Computed values

According to r²SCAN molecular dynamics, the recoil ejection of SiF from the surface of F-passivated 2×1 Si(100) surface with each dimer atom capped by a single F (kick 25° from the outward normal at a random open azimuth to the group SiF as a whole, which has 3 Si-Si bonds to the surface and whose Si lies 1.51 Å below the highest atom, 1.18 nm² cell at 0 K, one trajectory after a recoil of 8.762 eV) has a SiF restoring force (t = 125.2 fs) of 0.39 eV/Å, a SiF restoring force (t = 159.79 fs) of 0.22 eV/Å and a SiF restoring force (t = 199.02 fs) of 0.17 eV/Å.